Simulation summary

formula & space group & method & remark & E_form [eV per atom] \\
\hline
HgAg2SiS4 & No. 31 & WC & doubtful: it includes the strain energy of another functional's geometry & -0.34 \\